Computed values

## orthorhombic La3Sb2S (space group Fddd), (010)-oriented surface
r2SCAN+rVV10 results
adsorption energy of O by the try's functional: -1.64 eV